Calculated properties

Y<sub>2</sub>Sc<sub>2</sub>BiTe<sub>3</sub> in Cmmm, orthorhombic was studied in LAK (remark: doubtful: it includes the strain energy of another functional's geometry), where its alloy formation enthalpy from the Cmmm parent compounds Sc<sub>4</sub>BiTe<sub>3</sub> and Y<sub>4</sub>BiTe<sub>3</sub> equals 20.51 meV per atom.